Simulation summary

- tetragonal ordered Hf0.5Zr0.5N [#123]: vdW-DF formation energy -1.95 eV per atom